Task: estimate the DFT (LDA) result for IrNi2Co9 (space group P-62m, #189) (remark: doubtful: it includes the strain energy of another functional's geometry).
Answer: mixing enthalpy with respect to P-6m2 Co3Ni and P-6m2 Co3Ir -18.53 meV/atom